According to HISS, the O interstitial near the amorphous HfO$_2$/monolayer MoS$_2$ interface (0.1 Å into the monolayer MoS2 from interface 2, bonded to 3 Hf at charge +2, bonded to 3 Hf at charge -2) (remark: one site in one model; includes a wider rearrangement of the stack; the defect moves or rebonds away from this site; the same calculation in HSE06 missed its lab check) has a trap level E$_t$(+2/0) measured from E$_V$ of the MoS$_2$ monolayer of 0.72 eV.